1. CaLa₂Co₂ (space group P2/m, no. 10): MACE-MPA-0 (machine-learned potential) (remark: doubtful: it relaxed to a cell whose proportions differ from the given one's by over 8%) highest Γ-point phonon frequency of the simulation cell 192.3 1/cm
2. CuAgAl₂Br₈ (space group C2, no. 5): r²SCAN+D4 highest Γ-point phonon frequency of the simulation cell 407.6 1/cm
3. ordered Ga₀.₂Sc₀.₈N (space group I4̄, no. 82): HSE06 highest Γ-point phonon frequency of the simulation cell 617.2 1/cm
4. Pb2NiN2 (space group I4/mmm), on the lattice of Ca2NiN2: SevenNet-l3i5 (machine-learned potential) highest Γ-point phonon frequency of the simulation cell 569.4 1/cm
5. ordered LaPtI₀.₂₅Br₀.₇₅ (space group Cm, no. 8): r²SCAN+D3(BJ) highest Γ-point phonon frequency of the simulation cell 175.8 1/cm, formation energy referenced to the P3̄m1 phases of LaPtI and LaPtBr 1.681 meV per atom
6. NbNiGa (space group F4̄3m, no. 216): SevenNet-l3i5 (machine-learned potential) highest Γ-point phonon frequency of the simulation cell 249.1 1/cm
7. chalcopyrite AgAlS₂: HSE06 highest Γ-point phonon frequency of the simulation cell 439.6 1/cm
8. Ag₂GaBSe₄ (space group I4̄, no. 82): r2SCAN highest Γ-point phonon frequency of the simulation cell 535.9 1/cm
9. B2 LiPd: PBEsol highest Γ-point phonon frequency of the simulation cell 430.8 1/cm, Poisson's ratio (Hill) 0.321, longitudinal sound velocity vl (polycrystalline) 4.236 km/s, vt (polycrystal) 2.175 km/s, ΘD (elastic) 310.9 K
10. NiO (space group R3̄m, no. 166), ε_[112̄0] = -0.75%, uniaxial: r2SCAN highest Γ-point phonon frequency of the simulation cell 521.5 1/cm, largest on-site spin moment 1.591 Bohr magnetons, strain energy 0.385 meV per atom, stress along the uniaxial loading direction (positive for tension) -1.823 GPa [experimental value: unstrained NiO (rhombohedral, R-3m): ordered moment = 2 μB (for Ni, neutron diffraction)]
11. Cs₂KLaI₆ (space group Fm3̄m, no. 225): PBE0 highest Γ-point phonon frequency of the simulation cell 141.2 1/cm
12. TiSeHI (space group Cm, no. 8): r²SCAN+D3(BJ) highest Γ-point phonon frequency of the simulation cell 957.4 1/cm
13. Cd₆Se₃TeS₂ (space group P31m, no. 157): HSE06 highest Γ-point phonon frequency of the simulation cell 270.5 1/cm, formation energy referenced to the P3m1 phases of Cd₂SeTe and Cd₂SeS -3.258 meV per atom
14. ordered Rb₀.₅K₀.₂₅Na₀.₂₅AuSe₀.₅S₀.₅ (space group Imm2, no. 44): HSE06 highest Γ-point phonon frequency of the simulation cell 328.0 1/cm
15. MnPtCl₆ (space group R3̄, no. 148): PBEsol highest Γ-point phonon frequency of the simulation cell 315.5 1/cm
16. KRb₃Br₃ClF₄ (space group Amm2, no. 38): r2SCAN highest Γ-point phonon frequency of the simulation cell 352.0 1/cm, formation energy referenced to the Amm2 phases of KRb₃Cl₄F₄ and KRb₃Br₄F₄ -0.502 meV per atom
17. SrCaTi₂SnO₈ (space group Cm, no. 8): Hartree-Fock highest Γ-point phonon frequency of the simulation cell 750.6 1/cm
18. CsO₄I (space group I4₁/amd, no. 141): SevenNet-0+D3(BJ) (machine-learned potential) highest Γ-point phonon frequency of the simulation cell 798.6 1/cm
19. Mg₃GeC₂N₆ (space group C2/m, no. 12): PET-OMAD-S (machine-learned potential) highest Γ-point phonon frequency of the simulation cell 2040 1/cm
20. ordered SrPdSb₀.₅As₀.₅ (space group C2/m, no. 12): r2SCAN highest Γ-point phonon frequency of the simulation cell 225.7 1/cm, formation energy referenced to the P63/mmc phases of SrPdSb and SrPdAs 7.047 meV per atom
21. Ag₃NiIn₂ (space group Pm, no. 6): r2SCAN highest Γ-point phonon frequency of the simulation cell 183.5 1/cm
22. ordered HfBr₂.₅Cl₀.₅ (space group Amm2, no. 38): r²SCAN+D3(BJ) highest Γ-point phonon frequency of the simulation cell 280.7 1/cm
23. SbSF (space group Pnma, no. 62): r²SCAN+D3(BJ) highest Γ-point phonon frequency of the simulation cell 358.5 1/cm
24. ZnGa2S4 (space group I-42m): PBEsol highest Γ-point phonon frequency of the simulation cell 361.6 1/cm
25. AgInSeTe (space group Cc): LDA highest Γ-point phonon frequency of the simulation cell 204.4 1/cm
26. Fr2K4I4BrCl (space group Cm): r2SCAN highest Γ-point phonon frequency of the simulation cell 138.1 1/cm, formation energy referenced to the Cm phases of FrK₂I₂Br and FrK₂I₂Cl 1.004 meV per atom
27. FeC₂ (space group Pmmn, no. 59): PET-OMat-S (machine-learned potential) highest Γ-point phonon frequency of the simulation cell 1489 1/cm
28. ZnCdTe2 (space group Pmc21): LDA+U highest Γ-point phonon frequency of the simulation cell 187.9 1/cm
29. Be₂TeO (space group Cmmm, no. 65): PBEsol highest Γ-point phonon frequency of the simulation cell 775.7 1/cm
30. ordered Zn₀.₅Cd₀.₅Al₀.₅Ga₁.₅O₄ (space group P1̄, no. 2): r2SCAN highest Γ-point phonon frequency of the simulation cell 709.4 1/cm, formation energy referenced to the C2/m phases of ZnCdGa₄O₈ and ZnCdAl₄O₈ -5.798 meV per atom
31. Si₆Ge₅C (space group P31m, no. 157): GFN1-xTB (tight binding) highest Γ-point phonon frequency of the simulation cell 524.7 1/cm, formation energy referenced to the P63mc phases of SiC and SiGe 36.63 meV per atom
32. BaSc₂HfO₆ (space group R3, no. 146): r²SCAN+D3(BJ) highest Γ-point phonon frequency of the simulation cell 693.5 1/cm